Computed values

We ran DD-r2SCANH with spin-orbit coupling on TiGeO4 (Pmn21) and found that its excess of the least direct gap over the band gap by DD-r2SCANH is 0.00 eV.
When LaLuSe3 (#63) is calculated with DD-r2SCANH with spin-orbit coupling, the excess of the least direct gap over the band gap by DD-r2SCANH is 0.56 eV.